DFT results

r2SCAN+rVV10 run on Sn₃Te (space group P4/mmm, tetragonal) finished: calculated density = 6.81 g/cc, energy relative to the most stable decomposition products = 67 meV/atom, energy of cohesion = 3.30 eV/atom, Fermi-level density of states = 0.37 per eV per atom
DFT (r2SCAN) run on Y₂BaF₈ (space group C2/m, monoclinic) finished: calculated density = 5.04 g/cc, energy relative to the most stable decomposition products = -6 meV/atom, energy of cohesion = 6.01 eV/atom [lab value: density 5 g/cm³]
r2SCAN+rVV10 run on In₂S₃ (space group Fddd, orthorhombic) finished: calculated density = 4.78 g/cc, energy of cohesion = 3.65 eV/atom [lab value: In2S3 (I41/amd): cohesive energy 3.45 eV per atom (heats of formation); In2S3 (β, I41/amd): density 4.613 g/cm³ (single crystal)]
DFT (r2SCAN) run on ScBiS₃ (space group Pnma, orthorhombic) finished: calculated density = 4.90 g/cc, energy relative to the most stable decomposition products = 8 meV/atom, energy of cohesion = 4.32 eV/atom
r2SCAN+rVV10 run on Hg₂BiI₂ (space group P2₁/c, monoclinic) finished: calculated density = 7.67 g/cc, energy relative to the most stable decomposition products = 77 meV/atom, energy of cohesion = 1.58 eV/atom
DFT (LDA) run on BaV2O6 (space group C222) finished: calculated density = 4.17 g/cc
r2SCAN+U run on Ti₄FeBiPb₄O₁₅ (space group Cmm2, orthorhombic) finished: calculated density = 7.58 g/cc, energy relative to the most stable decomposition products = 6 meV/atom
DFT (r2SCAN) run on AsS₂ (space group C2, monoclinic) finished: calculated density = 3.03 g/cc, energy relative to the most stable decomposition products = 18 meV/atom, energy of cohesion = 3.05 eV/atom